orthorhombic CeGdAu (Pnma); DFT-r2SCAN; formation energy -0.55 eV per atom
tetragonal NpRu2Si2 (I4/mmm); DFT-r2SCAN; formation energy -0.86 eV per atom
orthorhombic La3Pt4Zn4 (Immm); DFT-PBE; formation energy -0.88 eV per atom
PdTeS (P-1); r²SCAN+rVV10; formation energy -0.29 eV per atom
WRu2Zn (Fm-3m); DFT-r2SCAN; formation energy -0.17 eV per atom
monoclinic CaB2O4 (P21/c); DFT-r2SCAN; formation energy -2.91 eV per atom [measured: CaB2O4 (orthorhombic, Pbcn): formation enthalpy -2031 kJ/mol]
tetragonal TiOF (P4/mmm); r²SCAN+rVV10; formation energy -3.43 eV per atom
orthorhombic Zr3Co4Sn3 (Imm2); r²SCAN+rVV10; formation energy -0.44 eV per atom